First-principles data

tetragonal LaGa2Al2 (P4/nmm, No. 129) by DFT-r2SCAN → elastic constant (C11) 96.2 GPa, elastic constant (C12) 51.9 GPa, elastic constant (C13) 67.1 GPa, elastic constant (C33) 107 GPa, elastic constant (C44) 46.9 GPa, elastic constant (C66) 42.8 GPa
orthorhombic Li2SiTe3 (Cmc21, No. 36) by DFT-HSE06 → computed least direct gap 2.29 eV, computed band gap with spin-orbit coupling 1.79 eV, computed least direct gap with spin-orbit coupling 2.12 eV
monoclinic C9H14O6 (P21, No. 4) by r2SCAN+rVV10 → mean Bader basin volume (C) 6.6 Å³, mean Bader basin volume (H) 4.8 Å³, mean Bader basin volume (O) 15.7 Å³
cubic Cs2KTlCl6 (Fm-3m, No. 225) by r2SCAN+rVV10 → highest NQR line (Cl) 11.8 MHz